First-principles data

Formula  System  Theory  Remark  Initial-state O 1s binding-energy shift (relative to its element's mean in the defect-free film) [eV]  Initial-state O 1s binding-energy shift (relative to the same atom without the defect) [eV]
amorphous InGaO_x (In/Ga = 1/5)  O atom (bonded to 3 Ga; 1.54 Å from the defect) at interstitial H (charge -1; as a hydroxyl; nearest metals Ga at 2.5 Å, Ga at 2.5 Å, Ga at 2.6 Å, Ga at 2.6 Å and Ga at 2.9 Å)  r2SCAN  not checked against measurements; a learned potential made the glass; metals trap two of the electrons, and in HSE06 such forms are almost never as stable as charge +1; includes a lasting rearrangement of the glass; without the cell's charged background, about 0.2 eV higher per unit of positive charge; with the core hole its sign may differ  0.50  0.16